InGaZnO4 in R3m was studied in PBEsol (remark: doubtful), where its direction-averaged optical dielectric constant equals 4.626 and its directionally averaged long-wavelength refractive index equals 2.151. Experimentally, InGaZnO4 (phase not stated) has an electronic permittivity of 3.6.
Within PBEsol, ScAg3As2O8 in C2/m (ε_[010] = +1%, uniaxial) (remark: doubtful) is found to have a direction-averaged optical dielectric constant of 4.778 and a directionally averaged long-wavelength refractive index of 2.186.
Ca2AlGaO5 in Cm was studied in PBEsol, where its direction-averaged optical dielectric constant equals 3.676 and its directionally averaged long-wavelength refractive index equals 1.917.
Sr4Sb2O in I4mm was studied in r²SCAN (remark: doubtful: two programs disagree under PBEsol), where its direction-averaged optical dielectric constant equals 7.154 and its directionally averaged long-wavelength refractive index equals 2.675.
RbKNaRhH6 in P3m1 was studied in BLYP, where its direction-averaged optical dielectric constant equals 2.677, its directionally averaged long-wavelength refractive index equals 1.636 and its Δn (n_e − n_o) equals -0.029.
Within PBEsol, AuPO4 in C2/c is found to have a direction-averaged optical dielectric constant of 4.082 and a directionally averaged long-wavelength refractive index of 2.020.
CaZn3SeTe3 in R3m was studied in PBEsol (remark: doubtful), where its direction-averaged optical dielectric constant equals 7.511 and its directionally averaged long-wavelength refractive index equals 2.741.
Within r²SCAN+D4, Cs4Si2AsP3 in Cm is found to have a direction-averaged optical dielectric constant of 5.200 and a directionally averaged long-wavelength refractive index of 2.280.
Within r²SCAN+D3(BJ), zinc-blende ZnSe in F-43m (at 2 GPa) is found to have a direction-averaged optical dielectric constant of 6.370, a directionally averaged long-wavelength refractive index of 2.524 and a Δn (n_e − n_o) of 0.000. Measurements on ZnSe (F-43m) at ambient pressure find an electronic permittivity of 5.7 and a refractive index of 2.4 (mean value).
Bi2InTeSe3Cl in Cm was studied in PBEsol (remark: doubtful), where its direction-averaged optical dielectric constant equals 13.93 and its directionally averaged long-wavelength refractive index equals 3.732.
Na3LiCl4 in Imm2 was studied in PBEsol, where its direction-averaged optical dielectric constant equals 2.311 and its directionally averaged long-wavelength refractive index equals 1.520.
Within PBEsol, CdAsS2Br in C2/m (remark: doubtful) is found to have a direction-averaged optical dielectric constant of 9.335 and a directionally averaged long-wavelength refractive index of 3.055.
Within SOGGA, KLu2NbO6 in R3 is found to have a direction-averaged optical dielectric constant of 4.285, a directionally averaged long-wavelength refractive index of 2.070 and a Δn (n_e − n_o) of -0.059.
Within BLYP, BeMg3Se2Te2 in Pmm2 is found to have a direction-averaged optical dielectric constant of 5.362 and a directionally averaged long-wavelength refractive index of 2.316.
Rb2AsOF5 in I4mm was studied in r²SCAN, where its direction-averaged optical dielectric constant equals 2.043, its directionally averaged long-wavelength refractive index equals 1.429 and its Δn (n_e − n_o) equals 0.013.
Within N12, Bi2ScAlO6 in R3 (+1.5% biaxial strain in the (0001) plane) is found to have a direction-averaged optical dielectric constant of 5.695, a directionally averaged long-wavelength refractive index of 2.386 and a Δn (n_e − n_o) of -0.078.